formula & symmetry & case & functional & volume [Å^3/atom] \\
\hline
monoclinic ordered TiS$_{0.5}$Se$_{1.5}$ & Pm, monoclinic & under uniaxial strain of +3% in the [100] direction & rVV10 & 22.3 \\
monoclinic ordered La$_{3}$As$_{1.5}$P$_{0.5}$ & Cm, monoclinic & under uniaxial strain of +0.5% in the [100] direction & PBEsol & 32.1 \\
tetragonal AgHg$_{2}$InSe$_{4}$ & I$\bar{4}$2m, tetragonal & - & HSE06 & 28.9 \\
orthorhombic Pt$_{2}$Ni$_{2}$CuRu$_{3}$ & Fmmm, orthorhombic & - & HSE06 & 13.0 \\